With PBEsol, we obtain for the (110) surface of BeCN2 in I-42d (13.6 Å film) an ionization energy of 6.60 eV. With LDA, we obtain for a neutral Ga antisite on the In site in InGaS2 in #186 (32-atom cell, μi = μi(pure element)) (remark: doubtful: it includes the strain energy of another functional's geometry) a formation energy of -0.27 eV. Calculations on HfCuAl2 in #123 with SG4 yield a density of states within about 0.4 eV of the Fermi level of 0.372 states/eV per atom. With PBEsol, we obtain for MgLa2FeSe5S in #1 a mean distance from Se to its 2 nearest neighbours of 2.538 Å. With r²SCAN0, we obtain for HfSnO4 in Pnc2 a computed band gap of 6.08 eV. Calculations on Ta3NbCo2Si4 in #5 with PET-OMat-S (machine-learned potential) yield a shear modulus (Hill average) of 129.0 GPa, a Young's modulus (Hill average) of 322.5 GPa, a highest zone-centre vibration of the computed cell of 485.8 cm⁻¹, an energy of mixing from Nb2CoSi2 and Ta2CoSi2 in the Immm structure of -1.231 meV/atom, a Poisson's ratio (Hill average) of 0.250 and a longitudinal speed of sound in a polycrystal of 6.170 km/s. Calculations on a (10-10)-oriented surface of delafossite copper(I) gallium oxide (film 5.1 angstroms in thickness) with HISS+SOC yield an ionization energy of 5.65 eV. With PBEsol, we obtain for In incorporated on the Si sublattice (next to 8 Mn and 6 Si) in Mn3Si4 in #139 (1-in-20 replacement) a substitution energy of 2.47 eV.